{"compound": "Mg1 O1 Y3", "space_group": "C2/m, #12", "system": "C substituting for O, substituted fraction x = 1/7", "method": "r²SCAN", "density of states within about 0.4 eV of the Fermi level [states/eV per atom]": 0.639}
{"compound": "ordered Hf0.5Zr0.5N", "space_group": "P63/mmc, #194", "system": "(11-20) face, 4.8 Å thick film", "method": "PET-OMat-S (machine-learned potential)", "surface energy [J/m2]": 2.11}
{"compound": "Pt4 Rh1", "space_group": "R-3m, #166", "system": "(10-11) face, 9.5 Å thick film", "method": "r2SCAN+SOC", "calculated band gap [eV]": 0.00}
{"compound": "SrSnS2", "space_group": "Pmn21", "system": "(100) surface, 10.4 Å film", "method": "HSE", "calculated smallest direct gap [eV]": 1.211}